Calculated properties

α-cristobalite SiO2(101) with 4.9 NH2 per nm², etch step (*O)3Si(OH) + H2O(g) + H2O(g) → (*O)2Si(OH)2 + *OH + H2O(g) (H2O breaking the Si-O back bond, with a second H2O as the proton's relay), 1.63 nm² cell by transition-state theory on rev-vdW-DF2//r2SCAN+rVV10 (remark: r2SCAN+rVV10 missed its lab check on barriers; a lower path may exist; the surface is metastable, as it has a lower form) → log10 of the rate constant of crossing the barrier in s⁻¹ (from the adsorbed state, 25 °C) -13.4, log10 of the rate constant of crossing the barrier in s⁻¹ (from the adsorbed state, 250 °C) -2.8, log10 of the rate constant of crossing the barrier in s⁻¹ (from the adsorbed state, 600 °C) 2.9